Simulation summary

Y3Co2Zn4 (space group C2/m) | r2SCAN + spin-orbit coupling | μ_orb of Co (spins ∥ [0.55 0 1]): 0.086 μB
Fe2CuAl2 (space group R-3m, No. 166) | r2SCAN + spin-orbit coupling | orbital moment of Fe for c-axis magnetisation: 0.047 μB | orbital moment of Al for c-axis magnetisation: -0.003 μB | orbital moment of Fe for a-axis magnetisation: 0.047 μB | orbital moment of Al for a-axis magnetisation: -0.001 μB
BaMnGe (space group P4/nmm, No. 129) | r2SCAN + spin-orbit coupling | orbital moment of Mn for c-axis magnetisation: 0.008 μB | orbital moment of Mn for a-axis magnetisation: 0.005 μB
C14 HfFe2 (space group P63/mmc) | r2SCAN + spin-orbit coupling | orbital moment of Hf for c-axis magnetisation: -0.043 μB | orbital moment of Hf for a-axis magnetisation: -0.045 μB
YMn2Pd9 (space group P4/mmm, No. 123) | r2SCAN + spin-orbit coupling | orbital moment of Mn for c-axis magnetisation: 0.013 μB | orbital moment of Mn for a-axis magnetisation: 0.012 μB
MnPdPtCu (space group F-43m, No. 216) | r2SCAN + spin-orbit coupling | m_orb(Pt) for M ∥ [110]: 0.018 μB
MnZn4 (space group C2/m) | r2SCAN + spin-orbit coupling | m_orb(Mn) for M ∥ b: 0.011 μB | μ_orb of Mn (spins ∥ [1 0 −0.17]): 0.012 μB
ZrMnAl2 (space group Cmcm, No. 63) | r2SCAN + spin-orbit coupling | m_orb(Zr) for M ∥ b: -0.009 μB | m_orb(Mn) for M ∥ b: 0.018 μB | orbital moment of Zr for a-axis magnetisation: -0.018 μB | orbital moment of Mn for a-axis magnetisation: 0.021 μB
La2CoCuN (space group P4/mmm, No. 123) | r2SCAN + spin-orbit coupling | orbital moment of La for c-axis magnetisation: -0.007 μB
FeNiRh2 (space group I-4m2) | r2SCAN + spin-orbit coupling | orbital moment of Fe for c-axis magnetisation: 0.055 μB | orbital moment of Fe for a-axis magnetisation: 0.062 μB | orbital moment of Ni for a-axis magnetisation: 0.049 μB
Mn3Cr3S8 (space group R-3m) | r2SCAN + spin-orbit coupling | orbital moment of Cr for c-axis magnetisation: -0.017 μB | orbital moment of Cr for a-axis magnetisation: -0.017 μB
MnGa2I2Cl6 (space group C2/m, No. 12) | r2SCAN + spin-orbit coupling | μ_orb of Mn (spins ∥ [−0.52 0 1]): 0.004 μB | m_orb(Mn) for M ∥ b: 0.005 μB